[r²SCAN+rVV10] CsTl3Mo2O8 (space group P-3m1): density = 6.26 g/cm³, energy above competing phases = 12 meV/atom, cohesive energy = 4.85 eV/atom
[r2SCAN meta-GGA] Ti8IrPt7Ge8 (space group F-43m): density = 9.96 g/cm³, energy above competing phases = 3 meV/atom, cohesive energy = 5.75 eV/atom, states at Fermi level = 0.40 per eV per atom
[r2SCAN meta-GGA] Hf3Au2B4 (space group P-3m1): density = 13.77 g/cm³, energy above competing phases = 99 meV/atom, cohesive energy = 6.45 eV/atom, states at Fermi level = 0.31 per eV per atom
[r2SCAN meta-GGA] Ag2ZnCl4 (space group Pnma): density = 4.17 g/cm³, energy above competing phases = 2 meV/atom, cohesive energy = 2.71 eV/atom
[r2SCAN meta-GGA] Sc3Sb5O12 (space group I-43m): density = 5.48 g/cm³, energy above competing phases = 10 meV/atom, cohesive energy = 5.26 eV/atom
[r²SCAN+U] MgFeO2 (space group Amm2): density = 4.05 g/cm³, energy above competing phases = 66 meV/atom
[r2SCAN meta-GGA] Gd4NiHf2O12 (space group P1): density = 8.52 g/cm³, energy above competing phases = 58 meV/atom, cohesive energy = 6.84 eV/atom
[r2SCAN meta-GGA] NaNbO2 (space group P-6m2): density = 5.60 g/cm³, cohesive energy = 5.75 eV/atom